We ran harmonic transition-state theory on RPBE//rev-vdW-DF2 on the reaction Ti(N(CH3)2)2Cl2* → Ti(N(CH3)2)Cl2* + N(CH3)2* on Si-terminated C49-TiSi2(021) (axes a < c < b) (remark: the reactant is unbound in this method, so this means little) and found that its log10 kf(200 °C) in s⁻¹ is 8.5, its log10 kf(300 °C) in s⁻¹ is 9.3 and its log10 kf(400 °C) in s⁻¹ is 9.8.
We ran harmonic transition-state theory on rev-vdW-DF2 on the reaction NiCp(NO)* → Ni(cyclo[CCHCHCHCH])(NO)* + H* on Ni/Si-terminated NiSi(111) precovered with 4.3 I per nm² (periodic surface cell of 1.16 square nanometres) (remark: this method missed its lab check on clean surfaces' barriers; the layer rearranges into a higher form than its reference, and a lower one may exist; the barrier may be too high, as the path starts above the reactants' lowest state; may be too fast, as any rise to the separated fragments isn't counted) and found that its log10 kf(200 °C) in s⁻¹ is -8.7, its log10 kf(300 °C) in s⁻¹ is -4.9 and its log10 kf(400 °C) in s⁻¹ is -2.3.
When AlH(CH3)2* → AlH(CH3)* + CH3* on the Al/Rh-terminated RhAl(110) surface with 15.8 preadsorbed Al atoms/nm² (periodic surface cell of 1.01 square nanometres) is calculated with harmonic transition-state theory on rev-vdW-DF2 (remark: this method missed its lab check on clean surfaces' barriers; the surface itself rearranges), the log10 kf(200 °C) in s⁻¹ is 12.3, the log10 kf(300 °C) in s⁻¹ is 12.4, the log10 kf(400 °C) in s⁻¹ is 12.4 and the common logarithm of the reaction probability per molecule striking the surface from the gas at 300 °C is 0.0.
We ran harmonic transition-state theory on rev-vdW-DF2 on the Me-amd + O → CH3NC(CH3)NCH2 + OH reaction on Cu(111), with all species adsorbed (Me-amd: N,N'-dimethylacetamidinate) (remark: this method missed its lab check on barriers) and found that its log10 of the site-normalized forward rate constant in s⁻¹ at unit coverages, 200 °C is 4.6, its log10 of the site-normalized forward rate constant in s⁻¹ at unit coverages, 300 °C is 5.9, its log10 of the site-normalized forward rate constant in s⁻¹ at unit coverages, 400 °C is 6.9 and its log₁₀(k_−1/s⁻¹), reverse step, per site with θ = 1 for each reacting adsorbate, T = 300 °C is 6.0.
We ran harmonic transition-state theory on r²SCAN+rVV10//rev-vdW-DF2 on the reaction Mo(PhMe)2* + O* → Mo(cyclo[C(CH2)CHCHCHCHCH])(PhMe)* + OH* on Mo(110) precovered with 9.1 O per nm² (periodic surface cell of 1.75 square nanometres) (remark: the same calculation in rev-vdW-DF2 missed its lab check on clean surfaces' barriers; includes a transfer of charge that depends on the cell, and is probably overstated; the barrier may be too high, as the path starts above the reactants' lowest state; may be too fast, as any rise to the separated fragments isn't counted) and found that its log10 of the site-normalized forward rate constant in s⁻¹ at unit coverages, 200 °C is -5.2, its log10 of the site-normalized forward rate constant in s⁻¹ at unit coverages, 300 °C is -2.2 and its log10 of the site-normalized forward rate constant in s⁻¹ at unit coverages, 400 °C is -0.1.
We ran harmonic transition-state theory on r²SCAN+rVV10//rev-vdW-DF2 on the reaction CH4* → CH3* + H* on Si-terminated NbSi2(10-12) precovered with 15.6 Si per nm² (1.53 nm² cell) (remark: the same calculation in rev-vdW-DF2 missed its lab check on clean surfaces' barriers; an adsorbed state may be short-lived; the layer has a lower arrangement that the search missed; the layer is metastable; may be too fast, as any rise to the separated fragments isn't counted) and found that its log10 kf(200 °C) in s⁻¹ is -8.8, its log10 kf(300 °C) in s⁻¹ is -5.5 and its log10 kf(400 °C) in s⁻¹ is -3.2.
When the reaction Al(CH3CH(CH2)CH3)2(hfac)* → Al(CH3CH(CH2)CH3)2* + hfac* on Al/Cu-terminated η2-CuAl(001) (axes b < c < a) (hfac: hexafluoroacetylacetonate) is calculated with harmonic transition-state theory on optB88-vdW//rev-vdW-DF2 (remark: the same calculation in rev-vdW-DF2 missed its lab check on barriers; only an estimate, as no saddle converged), the log10 kf(200 °C) in s⁻¹ is -0.2, the log10 kf(300 °C) in s⁻¹ is 2.2, the log10 kf(400 °C) in s⁻¹ is 3.9, the log₁₀(k_−1/s⁻¹), reverse step, per site with θ = 1 for each reacting adsorbate, T = 300 °C is 7.7 and the common logarithm of the reaction probability per molecule striking the surface from the gas at 300 °C is 0.0.
When dissociation of adsorbed SiH4 into SiH3* and H* on Si-terminated TaSi2(10-12) bearing 3.9 N(CH3)2 per nm² (periodic surface cell of 1.53 square nanometres) is calculated with harmonic transition-state theory on rev-vdW-DF2 (remark: this method missed its lab check on clean surfaces' barriers; the layer rearranges into a higher form than its reference, and a lower one may exist), the log10 kf(200 °C) in s⁻¹ is 12.9, the log10 kf(300 °C) in s⁻¹ is 13.0, the log10 kf(400 °C) in s⁻¹ is 13.0 and the base-10 logarithm of the reaction probability per incident gas molecule at 300 °C, if not blocked by the layer is -1.6.
We ran harmonic transition-state theory on RPBE//rev-vdW-DF2 on the elementary step CH3C(C)CH3* → CH3C(C)CH2* + H* on D0₂₃-type ZrAl3(110) with Al termination and found that its log10 kf(200 °C) in s⁻¹ is -0.7, its log10 kf(300 °C) in s⁻¹ is 1.6, its log10 kf(400 °C) in s⁻¹ is 3.3 and its log₁₀(k_−1/s⁻¹), reverse step, per site with θ = 1 for each reacting adsorbate, T = 300 °C is 4.0.
When the decomposition of surface-bound SiCl4 to surface-bound SiCl3 and Cl on Si-terminated Mo3Si(110) bearing an Cl precoverage of 7.4 per nm² (periodic surface cell of 1.35 square nanometres) is calculated with harmonic transition-state theory on RPBE//rev-vdW-DF2 (remark: the layer rearranges into a higher form than its reference, and a lower one may exist; may be too fast, as any rise to the separated fragments isn't counted; the reactant is unbound in this method, so this means little), the log10 kf(200 °C) in s⁻¹ is -18.8, the log10 kf(300 °C) in s⁻¹ is -13.4 and the log10 kf(400 °C) in s⁻¹ is -9.7.
When the reaction [CH3][N]1[SiH]2[N]([CH3])[C]12[CH3]* → cyclo[C(CH3)(NCH3)N(CH3)SiH]* on Co(0001) is calculated with harmonic transition-state theory on RPBE//rev-vdW-DF2 (remark: the path may rise further; it probably has a faster way to split; only an estimate, as no saddle converged; further bonds break past the saddle), the log10 kf(200 °C) in s⁻¹ is -10.8, the log10 kf(300 °C) in s⁻¹ is -7.3, the log10 kf(400 °C) in s⁻¹ is -4.9, the log10(k_rev/s⁻¹) at 300 °C is 10.5 and the common logarithm of the reaction probability per molecule striking the surface from the gas at 300 °C is -5.3.
When the reaction SiHCl3* → SiHCl2* + Cl* on Si-terminated CoSi2(111) precovered with 16.1 Si per nm² (1.12 nm² cell) is calculated with harmonic transition-state theory on rev-vdW-DF2 (remark: this method missed its lab check on clean surfaces' barriers), the log10 kf(200 °C) in s⁻¹ is 5.9, the log10 kf(300 °C) in s⁻¹ is 7.0, the log10 kf(400 °C) in s⁻¹ is 7.8, the log₁₀(k_−1/s⁻¹), reverse step, per site with θ = 1 for each reacting adsorbate, T = 300 °C is -0.1 and the common logarithm of the reaction probability per molecule striking the surface from the gas at 300 °C is -6.1.
When the reaction Sc(acac)3* → Sc(CH3C(O)CHC(CH2)O)(acac)2* + H* on Al/Sc-terminated Al3Sc(111) precovered with 10.3 Sc per nm² (2.03 nm² cell, acac: acetylacetonate) is calculated with harmonic transition-state theory on rev-vdW-DF2 (remark: this method missed its lab check on clean surfaces' barriers; the surface itself rearranges; it may split as it lands; may be too fast, as any rise to the separated fragments isn't counted), the log10 kf(200 °C) in s⁻¹ is 8.0, the log10 kf(300 °C) in s⁻¹ is 8.9 and the log10 kf(400 °C) in s⁻¹ is 9.5.
We ran harmonic transition-state theory on RPBE//rev-vdW-DF2 on scission of Si3H8* into SiH3SiH2* and SiH3* on Si-terminated WSi2 (112) in its tetragonal form, precovered with 12.9 O atoms per nm² (periodic surface cell of 1.24 square nanometres) (remark: the surface itself rearranges; it may split as it lands; the layer rearranges into a higher form than its reference, and a lower one may exist; may include a further rebuilding of the surface; a lower path may have been missed; no saddle, and the path may rise further; the reactant is unbound in this method, so this means little) and found that its log10 kf(200 °C) in s⁻¹ is -16.3, its log10 kf(300 °C) in s⁻¹ is -11.2 and its log10 kf(400 °C) in s⁻¹ is -7.7.
We ran harmonic transition-state theory on r²SCAN+rVV10//rev-vdW-DF2 on SiHCl3(a) → SiHCl2(a) + Cl(a) on Si-terminated t-MoSi2(112) predosed to a coverage of 19.4 Mo atoms/nm² (periodic surface cell of 1.24 square nanometres) (remark: the same calculation in rev-vdW-DF2 missed its lab check on clean surfaces' barriers; an adsorbed state may be short-lived; it may split as it lands; no saddle was found on the path; further bonds break past the saddle) and found that its log10 kf(200 °C) in s⁻¹ is 10.5, its log10 kf(300 °C) in s⁻¹ is 11.0 and its log10 kf(400 °C) in s⁻¹ is 11.4.
We ran harmonic transition-state theory on rev-vdW-DF2 on the reaction (CH3)2NNH2* → N(CH3)2* + NH2* on Ir(111) precovered with 1.9 (MeCp) per nm² (periodic surface cell of 1.61 square nanometres) (remark: this method missed its lab check on clean surfaces' barriers; may be too fast, as any rise to the separated fragments isn't counted) and found that its log10 kf(200 °C) in s⁻¹ is 9.8, its log10 kf(300 °C) in s⁻¹ is 10.2 and its log10 kf(400 °C) in s⁻¹ is 10.5.